Simulation summary

compound; symmetry; case; expt.; method; calculated band gap [eV]
ordered Hf0.5Ti0.5O2; I-4m2, No. 119; at 12 GPa; Hf0.5Ti0.5O2 (orthorhombic, Pbcn): optical gap = 3.42 eV (film, as deposited, indirect allowed transition, XPS Hf:Ti 0.48:0.52, optical absorption); GW (G₀W₀@PBE); 4.0